Relaxed structures from a DFT study of SiH2I adsorbed on Ni-terminated δ-Ni2Si(100) (axes b < a < c) precovered with 5.7 CO per nm²

They can include metastable forms and reference structures, such as a clean host or a free molecule. Learned potentials proposed many of the starting structures, and made any amorphous part.

A slab (C6H2INi48O6Si25), relaxed in rev-vdW-DF2 with the first 32 atoms held:
88
Lattice="10.2355 0 0 -0.551 10.2207 0 0 0 22.5" pbc="T T F"
Ni 0.311 1.679 6
Ni 7.85 4.234 6
Ni 5.154 6.789 6
Ni 2.457 9.344 6
Ni 4.737 0.949 6.646
Ni 2.041 3.504 6.646
Ni 9.58 6.059 6.646
Ni 6.883 8.614 6.646
Si 9.008 0.055 6.872
Si 6.311 2.61 6.872
Si 3.615 5.165 6.872
Si 0.918 7.72 6.872
Si 2.542 1.332 7.232
Si -0.155 3.887 7.232
Si 7.384 6.443 7.232
Si 4.687 8.998 7.232
Ni 8.507 2.226 7.459
Ni 5.81 4.782 7.459
Ni 3.114 7.337 7.459
Ni 0.417 9.892 7.459
Ni 6.777 0.401 8.104
Ni 4.081 2.956 8.104
Ni 1.384 5.511 8.104
Ni 8.923 8.067 8.104
Ni 0.762 2.154 8.508
Ni 8.3 4.709 8.508
Ni 5.604 7.264 8.508
Ni 2.907 9.819 8.508
Ni 9.268 0.329 9.154
Ni 6.571 2.884 9.154
Ni 3.874 5.439 9.154
Ni 1.178 7.994 9.154
Si 5.011 1.229 9.307
Si 2.311 3.791 9.302
Si 9.849 6.346 9.315
Si 7.152 8.898 9.315
Si 8.758 2.496 9.722
Si 6.052 5.039 9.739
Si 3.355 7.593 9.736
Si 0.664 10.155 9.731
Ni 2.803 1.598 9.882
Ni 0.098 4.159 9.893
Ni 7.63 6.707 9.895
Ni 4.946 9.254 9.897
Ni 7.257 0.926 10.644
Ni 4.562 3.455 10.675
Ni 1.852 6.019 10.676
Ni 9.414 8.559 10.658
Ni 0.248 1.629 11.071
Ni 7.772 4.134 11.093
Ni 5.04 6.677 11.103
Ni 2.369 9.265 11.077
Ni 4.688 0.876 11.518
Ni 1.982 3.434 11.495
Ni 9.509 5.992 11.524
Ni 6.794 8.499 11.541
Si 8.383 10.2 12.036
Si 2.484 1.257 12.132
Si 7.315 6.305 12.147
Si 4.554 8.924 12.139
Si 6.208 2.491 12.164
Si 10.001 3.805 12.155
Si 3.503 5.047 12.172
Si 0.785 7.606 12.173
Ni 8.456 2.167 12.631
Ni 5.755 4.71 12.637
Ni 3.027 7.282 12.634
Ni 0.367 9.852 12.589
Ni 6.678 0.251 12.971
Ni 3.96 2.818 13
Ni 1.258 5.363 12.994
Ni 8.726 7.959 13.014
Si 6.736 8.549 13.98
C 1.212 0.021 14.295
C 8.648 2.306 14.388
C 5.991 4.833 14.388
C 3.057 7.545 14.384
H 6.369 10.061 14.541
H 5.751 7.647 14.628
C 1.064 5.056 14.726
C 3.757 2.637 14.752
O 1.428 0.313 15.387
O 8.765 2.388 15.53
O 6.148 4.866 15.527
O 3.023 7.728 15.521
I 8.72 7.894 15.598
O 0.934 4.835 15.848
O 3.636 2.53 15.89

A slab (C6H2INi48O6Si25), relaxed in rev-vdW-DF2 with the first 32 atoms held:
88
Lattice="10.2355 0 0 -0.551 10.2207 0 0 0 22.5" pbc="T T F"
Ni 0.311 1.679 6
Ni 7.85 4.234 6
Ni 5.154 6.789 6
Ni 2.457 9.344 6
Ni 4.737 0.949 6.646
Ni 2.041 3.504 6.646
Ni 9.58 6.059 6.646
Ni 6.883 8.614 6.646
Si 9.008 0.055 6.872
Si 6.311 2.61 6.872
Si 3.615 5.165 6.872
Si 0.918 7.72 6.872
Si 2.542 1.332 7.232
Si -0.155 3.887 7.232
Si 7.384 6.443 7.232
Si 4.687 8.998 7.232
Ni 8.507 2.226 7.459
Ni 5.81 4.782 7.459
Ni 3.114 7.337 7.459
Ni 0.417 9.892 7.459
Ni 6.777 0.401 8.104
Ni 4.081 2.956 8.104
Ni 1.384 5.511 8.104
Ni 8.923 8.067 8.104
Ni 0.762 2.154 8.508
Ni 8.3 4.709 8.508
Ni 5.604 7.264 8.508
Ni 2.907 9.819 8.508
Ni 9.268 0.329 9.154
Ni 6.571 2.884 9.154
Ni 3.874 5.439 9.154
Ni 1.178 7.994 9.154
Si 5.003 1.226 9.302
Si 2.304 3.786 9.297
Si 9.848 6.337 9.297
Si 7.145 8.894 9.302
Si 6.051 5.052 9.735
Si 3.35 7.587 9.735
Si 0.673 10.147 9.735
Si 8.742 2.475 9.773
Ni 2.797 1.598 9.892
Ni 0.089 4.144 9.903
Ni 7.636 6.711 9.892
Ni 4.921 9.243 9.883
Ni 7.194 0.841 10.577
Ni 4.553 3.461 10.649
Ni 9.402 8.566 10.649
Ni 1.858 6.011 10.658
Ni 0.292 1.593 11.09
Ni 7.764 4.211 11.09
Ni 5.085 6.741 11.08
Ni 2.411 9.275 11.079
Ni 4.699 0.884 11.515
Ni 1.98 3.445 11.495
Ni 9.526 5.993 11.494
Ni 6.822 8.571 11.515
Si 6.209 2.53 12.111
Si 3.511 5.066 12.128
Si 0.824 7.612 12.127
Si 8.383 10.169 12.111
Si 2.496 1.26 12.156
Si 9.999 3.8 12.189
Si 7.316 6.392 12.155
Si 4.645 8.952 12.173
Ni 8.439 2.155 12.356
Ni 5.754 4.763 12.607
Ni 3.078 7.301 12.609
Ni 0.4 9.836 12.607
Ni 6.741 0.361 13.018
Ni 3.972 2.85 12.976
Ni 1.268 5.386 12.979
Ni 8.825 7.95 12.976
C 5.857 5.08 14.345
C 0.694 9.971 14.348
C 3.179 7.437 14.371
Si 8.016 1.72 14.543
C 3.7 2.696 14.719
C 1.022 5.102 14.708
C 8.699 7.647 14.717
H 9.207 1.217 15.291
H 7.428 2.875 15.285
O 5.874 5.325 15.47
O 3.215 7.505 15.519
O 0.92 10.017 15.475
I 5.761 10.111 15.467
O 3.49 2.605 15.846
O 0.838 4.884 15.822
O 8.634 7.41 15.84

A slab (C6H2INi48O6Si25), relaxed in rev-vdW-DF2 with the first 32 atoms held:
88
Lattice="10.2355 0 0 -0.551 10.2207 0 0 0 22.5" pbc="T T F"
Ni 0.311 1.679 6
Ni 7.85 4.234 6
Ni 5.154 6.789 6
Ni 2.457 9.344 6
Ni 4.737 0.949 6.646
Ni 2.041 3.504 6.646
Ni 9.58 6.059 6.646
Ni 6.883 8.614 6.646
Si 9.008 0.055 6.872
Si 6.311 2.61 6.872
Si 3.615 5.165 6.872
Si 0.918 7.72 6.872
Si 2.542 1.332 7.232
Si -0.155 3.887 7.232
Si 7.384 6.443 7.232
Si 4.687 8.998 7.232
Ni 8.507 2.226 7.459
Ni 5.81 4.782 7.459
Ni 3.114 7.337 7.459
Ni 0.417 9.892 7.459
Ni 6.777 0.401 8.104
Ni 4.081 2.956 8.104
Ni 1.384 5.511 8.104
Ni 8.923 8.067 8.104
Ni 0.762 2.154 8.508
Ni 8.3 4.709 8.508
Ni 5.604 7.264 8.508
Ni 2.907 9.819 8.508
Ni 9.268 0.329 9.154
Ni 6.571 2.884 9.154
Ni 3.874 5.439 9.154
Ni 1.178 7.994 9.154
Si 5.003 1.226 9.302
Si 2.304 3.787 9.297
Si 9.847 6.337 9.297
Si 7.145 8.895 9.302
Si 6.051 5.052 9.735
Si 3.35 7.587 9.735
Si 0.674 10.147 9.735
Si 8.743 2.475 9.773
Ni 2.797 1.599 9.893
Ni 0.088 4.145 9.904
Ni 7.636 6.712 9.893
Ni 4.92 9.244 9.883
Ni 7.194 0.842 10.577
Ni 4.553 3.462 10.649
Ni 9.402 8.566 10.649
Ni 1.858 6.012 10.659
Ni 0.294 1.593 11.089
Ni 7.766 4.212 11.089
Ni 5.087 6.741 11.079
Ni 2.413 9.275 11.079
Ni 4.698 0.888 11.516
Ni 1.978 3.449 11.496
Ni 9.524 5.997 11.495
Ni 6.821 8.574 11.516
Si 6.209 2.532 12.111
Si 3.512 5.067 12.128
Si 0.825 7.613 12.129
Si 8.383 10.17 12.111
Si 2.496 1.264 12.157
Si 9.999 3.802 12.191
Si 7.317 6.395 12.157
Si 4.645 8.955 12.173
Ni 8.44 2.156 12.356
Ni 5.757 4.764 12.607
Ni 3.08 7.302 12.609
Ni 0.403 9.838 12.607
Ni 6.739 0.365 13.018
Ni 3.971 2.855 12.977
Ni 1.266 5.392 12.98
Ni 8.823 7.956 12.977
C 5.878 5.074 14.345
C 0.714 9.968 14.344
C 3.204 7.417 14.371
Si 8.026 1.714 14.542
C 3.68 2.727 14.719
C 0.983 5.149 14.71
C 8.684 7.698 14.724
H 9.209 1.188 15.287
H 7.462 2.878 15.287
O 5.914 5.312 15.471
O 3.262 7.466 15.519
O 0.958 10.008 15.469
I 5.736 10.14 15.468
O 3.45 2.665 15.845
O 0.761 4.976 15.826
O 8.605 7.511 15.856

A slab (C6H2INi48O6Si25), relaxed in rev-vdW-DF2 with the first 32 atoms held:
88
Lattice="10.2355 0 0 -0.551 10.2207 0 0 0 22.5" pbc="T T F"
Ni 0.311 1.679 6
Ni 7.85 4.234 6
Ni 5.154 6.789 6
Ni 2.457 9.344 6
Ni 4.737 0.949 6.646
Ni 2.041 3.504 6.646
Ni 9.58 6.059 6.646
Ni 6.883 8.614 6.646
Si 9.008 0.055 6.872
Si 6.311 2.61 6.872
Si 3.615 5.165 6.872
Si 0.918 7.72 6.872
Si 2.542 1.332 7.232
Si -0.155 3.887 7.232
Si 7.384 6.443 7.232
Si 4.687 8.998 7.232
Ni 8.507 2.226 7.459
Ni 5.81 4.782 7.459
Ni 3.114 7.337 7.459
Ni 0.417 9.892 7.459
Ni 6.777 0.401 8.104
Ni 4.081 2.956 8.104
Ni 1.384 5.511 8.104
Ni 8.923 8.067 8.104
Ni 0.762 2.154 8.508
Ni 8.3 4.709 8.508
Ni 5.604 7.264 8.508
Ni 2.907 9.819 8.508
Ni 9.268 0.329 9.154
Ni 6.571 2.884 9.154
Ni 3.874 5.439 9.154
Ni 1.178 7.994 9.154
Si 4.997 1.232 9.3
Si 2.309 3.782 9.3
Si 9.842 6.34 9.301
Si 7.147 8.889 9.299
Si 8.75 2.495 9.738
Si 6.047 5.031 9.738
Si 3.366 7.594 9.741
Si 0.658 10.142 9.769
Ni 2.781 1.589 9.914
Ni 0.098 4.159 9.891
Ni 7.618 6.689 9.893
Ni 4.938 9.264 9.893
Ni 7.235 0.911 10.637
Ni 9.355 8.514 10.569
Ni 4.55 3.453 10.654
Ni 1.865 6.015 10.656
Ni 0.238 1.655 11.085
Ni 7.795 4.194 11.06
Ni 5.115 6.718 11.068
Ni 2.413 9.254 11.118
Ni 4.665 0.894 11.499
Ni 1.983 3.447 11.501
Ni 9.524 6.021 11.513
Ni 6.833 8.551 11.511
Si 6.202 2.506 12.127
Si 3.522 5.056 12.132
Si 0.845 7.619 12.145
Si 8.354 10.198 12.057
Si 2.457 1.253 12.211
Si 10.016 3.846 12.154
Si 7.345 6.399 12.194
Si 4.63 8.937 12.154
Ni 0.332 9.834 12.415
Ni 8.45 2.212 12.579
Ni 5.784 4.738 12.587
Ni 3.109 7.276 12.61
Ni 6.672 0.297 12.969
Ni 3.965 2.846 12.981
Ni 1.28 5.408 12.988
Ni 8.866 7.999 12.963
C 8.59 2.546 14.312
C 6.052 4.862 14.333
C 3.649 7.267 14.299
Si -0.484 9.421 14.506
H 8.795 8.032 14.57
C 6.392 0.146 14.713
C 3.727 2.67 14.728
C 1.104 5.18 14.738
H 9.417 0.181 15.191
O 4.11 7.174 15.35
O 8.641 2.815 15.43
O 6.24 4.912 15.466
O 6.172 0.052 15.838
O 3.551 2.56 15.859
O 0.981 5.007 15.867
I 1.237 9.013 16.223

A slab (C6H2INi48O6Si25), relaxed in rev-vdW-DF2 with the first 32 atoms held:
88
Lattice="10.2355 0 0 -0.551 10.2207 0 0 0 22.5" pbc="T T F"
Ni 0.311 1.679 6
Ni 7.85 4.234 6
Ni 5.154 6.789 6
Ni 2.457 9.344 6
Ni 4.737 0.949 6.646
Ni 2.041 3.504 6.646
Ni 9.58 6.059 6.646
Ni 6.883 8.614 6.646
Si 9.008 0.055 6.872
Si 6.311 2.61 6.872
Si 3.615 5.165 6.872
Si 0.918 7.72 6.872
Si 2.542 1.332 7.232
Si -0.155 3.887 7.232
Si 7.384 6.443 7.232
Si 4.687 8.998 7.232
Ni 8.507 2.226 7.459
Ni 5.81 4.782 7.459
Ni 3.114 7.337 7.459
Ni 0.417 9.892 7.459
Ni 6.777 0.401 8.104
Ni 4.081 2.956 8.104
Ni 1.384 5.511 8.104
Ni 8.923 8.067 8.104
Ni 0.762 2.154 8.508
Ni 8.3 4.709 8.508
Ni 5.604 7.264 8.508
Ni 2.907 9.819 8.508
Ni 9.268 0.329 9.154
Ni 6.571 2.884 9.154
Ni 3.874 5.439 9.154
Ni 1.178 7.994 9.154
Si 5.01 1.224 9.311
Si 2.313 3.792 9.31
Si 9.84 6.346 9.311
Si 7.148 8.894 9.345
Si 8.76 2.501 9.723
Si 6.047 5.042 9.736
Si 3.36 7.587 9.736
Si 0.677 10.16 9.723
Ni 2.809 1.603 9.89
Ni 0.101 4.169 9.89
Ni 7.618 6.704 9.922
Ni 4.936 9.246 9.922
Ni 7.241 0.924 10.606
Ni 9.419 8.558 10.607
Ni 4.555 3.465 10.683
Ni 1.866 6.014 10.683
Ni 0.28 1.648 11.044
Ni 7.775 4.156 11.074
Ni 5.026 6.656 11.138
Ni 2.381 9.267 11.074
Ni 4.695 0.873 11.531
Ni 1.985 3.445 11.509
Ni 9.506 6.012 11.531
Ni 6.758 8.482 11.584
Si 8.394 10.211 11.923
Si 2.49 1.254 12.141
Si 6.225 2.497 12.114
Si 10.006 3.833 12.142
Si 0.809 7.629 12.115
Si 3.499 5.045 12.219
Si 7.317 6.31 12.201
Si 4.56 8.925 12.199
Ni 8.482 2.179 12.572
Ni 0.367 9.866 12.571
Ni 5.762 4.693 12.658
Ni 3.027 7.287 12.657
Ni 6.706 0.281 12.948
Ni 8.806 7.988 12.948
Ni 3.963 2.807 13.01
Ni 1.242 5.389 13.011
Si 6.969 8.706 14.014
C 8.757 2.323 14.319
C 0.469 10.169 14.317
C 6.091 4.465 14.384
C 2.779 7.634 14.377
H 7.242 0.051 14.464
H 8.546 8.508 14.465
C 3.635 2.59 14.738
C 1.045 5.066 14.742
O 1.067 0.164 15.446
O 8.95 2.406 15.45
O 6.344 4.197 15.474
O 2.493 7.896 15.461
O 3.404 2.443 15.855
O 0.909 4.843 15.862
I 5.941 7.626 15.967

A slab (C6Ni48O6Si24), relaxed in rev-vdW-DF2 with the first 32 atoms held:
84
Lattice="10.2355 0 0 -0.551 10.2207 0 0 0 22.5" pbc="T T F"
Ni 0.311 1.679 6
Ni 7.85 4.234 6
Ni 5.154 6.789 6
Ni 2.457 9.344 6
Ni 4.737 0.949 6.646
Ni 2.041 3.504 6.646
Ni 9.58 6.059 6.646
Ni 6.883 8.614 6.646
Si 9.008 0.055 6.872
Si 6.311 2.61 6.872
Si 3.615 5.165 6.872
Si 0.918 7.72 6.872
Si 2.542 1.332 7.232
Si -0.155 3.887 7.232
Si 7.384 6.443 7.232
Si 4.687 8.998 7.232
Ni 8.507 2.226 7.459
Ni 5.81 4.782 7.459
Ni 3.114 7.337 7.459
Ni 0.417 9.892 7.459
Ni 6.777 0.401 8.104
Ni 4.081 2.956 8.104
Ni 1.384 5.511 8.104
Ni 8.923 8.067 8.104
Ni 0.762 2.154 8.508
Ni 8.3 4.709 8.508
Ni 5.604 7.264 8.508
Ni 2.907 9.819 8.508
Ni 9.268 0.329 9.154
Ni 6.571 2.884 9.154
Ni 3.874 5.439 9.154
Ni 1.178 7.994 9.154
Si 5.007 1.224 9.32
Si 2.31 3.785 9.302
Si 9.846 6.343 9.302
Si 7.143 8.899 9.319
Si 6.05 5.046 9.735
Si 3.346 7.582 9.745
Si 0.669 10.146 9.734
Si 8.738 2.471 9.794
Ni 2.799 1.598 9.895
Ni 0.092 4.148 9.893
Ni 7.635 6.714 9.894
Ni 4.91 9.233 9.906
Ni 7.182 0.828 10.515
Ni 4.591 3.45 10.677
Ni 1.855 6.008 10.665
Ni 9.389 8.603 10.678
Ni 0.331 1.601 11.08
Ni 7.773 4.25 11.079
Ni 5.079 6.72 11.081
Ni 2.392 9.266 11.081
Ni 4.674 0.882 11.529
Ni 1.991 3.45 11.498
Ni 9.528 6.007 11.498
Ni 6.82 8.548 11.528
Si 3.52 5.056 12.144
Si 0.815 7.62 12.145
Si 2.491 1.258 12.164
Ni 8.446 2.163 12.218
Si 6.215 2.505 12.207
Si 10.011 3.814 12.173
Si 7.313 6.389 12.163
Si 4.636 8.943 12.209
Si 8.358 10.174 12.207
Ni 5.766 4.754 12.632
Ni 3.067 7.287 12.598
Ni 0.392 9.846 12.634
Ni 6.706 0.326 12.858
Ni 3.965 2.842 13.002
Ni 1.27 5.392 12.987
Ni 8.814 7.946 13.002
C 3.252 7.476 14.348
C 5.951 4.987 14.378
C 0.615 10.044 14.379
C 3.691 2.7 14.746
C 1.039 5.162 14.728
C 8.672 7.667 14.746
O 6.053 5.139 15.514
O 3.363 7.591 15.488
O 0.763 10.154 15.515
O 3.498 2.611 15.876
O 0.876 5.005 15.856
O 8.573 7.472 15.875
